Within r²SCAN, crystalline Ti3ZrC4 on amorphous HfSiO4 (remark: a learned potential made the glass; this method failed its lab check) is found to have a gate electrode EWF of 4.954 eV. Within HSE, the cubic GaP(110)/cubic AlAs(110) heterointerface (remark: this method missed its lab check) is found to have a conduction band step from the substrate to the film of 0.17 eV.